Calculated properties

crystal, space group, system, functional, remark, result, observed
TiSiC2, P-4m2, -2% uniaxial strain along [001], DFT-LDA, -, calculated E_g^dir 0.296 eV, -
Al3InN4, P-43m, -, N12, -, volume per atom 11 Å^3/atom, -
CuRu2NbMo2, "P4mm, No. 99", -, PET-OMat-S (machine-learned potential), without LO-TO splitting, highest Γ-point phonon frequency 219 cm⁻¹, -
silicon carbide (SiC), "Imm2, No. 44", pressurized to 8 GPa, GGA-PBEsol, doubtful: the gap is so narrow that the bands may be crossed or inverted, calculated band-gap energy 0.1 eV, "SiC (6H, P63mc) at ambient pressure: band gap 3.0 eV (298 K)"
Ni3Zr2Hf, "P4/mmm, No. 123", -, r²SCAN, -, a-axis length 3.186 angstrom; cell parameter along the c axis 9.523 angstrom; mass density 9.223 g cm⁻³; mean NN distance 2.729 angstrom; average distance from Ni to its 8 nearest neighbors 2.757 angstrom, -
NbTi3Si2, "Cmmm, No. 65", -, MS1, -, DOS near E_F (about ±0.2 eV) 0.733 states/eV per atom, -
SnSTe, "R-3m, No. 166", -, vdW-DF-cx, doubtful: it includes the strain energy of another functional's geometry, formation enthalpy -0.3 eV/atom, -
Hg2Pb4Se2TeS3, "C2, No. 5", -, r²SCAN, -, lowest optical-branch frequency at the BZ center (negative for an imaginary mode) -36.35 cm⁻¹, -
AgBa2O2I, "R-3m, No. 166", -, GW (G₀W₀@r2SCAN), -, calculated band-gap energy 3.8 eV, -
chalcopyrite zinc tin arsenide, -, (001) in-plane biaxial strain of +1%, r²SCAN, without LO-TO splitting, highest Γ-point phonon frequency 231 cm⁻¹, -
chalcopyrite TlCuTe2, -, -, r²SCAN, -, volume per atom 31 Å^3/atom, -
Fe2GaV, "P4/mmm, No. 123", at the lattice parameters of VGaRu2, r2SCAN-L, doubtful, total magnetic moment per atom 0.6 μB/atom, -